r²SCAN with HSE06 band edges gives O_N in LiN₃ (space group C2/m) (4i, frac. coords. 0.38 0 0.26, atomic μ fixed by the host's decomposition phases) a defect formation energy E^f for a mid-gap Fermi level of 3.46 eV.
r²SCAN with HSE06 band edges predicts that Cl on O's site in Ca2(Se2O5)(SeO3) (space group P-1) (site 2i at 0.25 0.07 0.96, in the growth that favours it most) has a defect formation energy E^f for a mid-gap Fermi level of 2.04 eV.
r²SCAN+rVV10 with HSE06 band edges gives Cd vacancy in CdZn3Se4 (space group Amm2) (in the growth that favours it most) a defect formation energy E^f for a mid-gap Fermi level of 1.04 eV.
r²SCAN+rVV10 with HSE06 band edges gives Pm_Na in Na₂SiO₂(OH)₂·4H₂O (space group P1̄) (2i, frac. coords. 0.13 0.31 0.16, growth conditions minimizing the defect's E_form) (remark: further charges may be stable) a defect formation energy E^f for a mid-gap Fermi level of 3.49 eV.
r²SCAN with HSE06 band edges gives Si_Al in AlInCu₂S₄ (space group I4̄2m) (at the chemical potential limit most favorable to the defect) (remark: further charges may be stable) a defect formation energy E^f for a mid-gap Fermi level of 0.32 eV.
r²SCAN+rVV10 with HSE06 band edges predicts that Va_Ca in AgCaSbTe₃ (space group P2₁/m) (at the chemical potential limit most favorable to the defect) has a defect formation energy E^f for a mid-gap Fermi level of -0.33 eV.
r²SCAN with HSE06 band edges predicts that Va_V in tetragonal scheelite VBiO₄ (at the chemical potential limit most favorable to the defect) has a defect formation energy E^f for a mid-gap Fermi level of 4.19 eV.
r²SCAN+rVV10 with HSE06 band edges gives Hᵢ in antifluorite PtK₂Cl₆ (at the chemical potential limit most favorable to the defect) a defect formation energy E^f for a mid-gap Fermi level of 1.04 eV.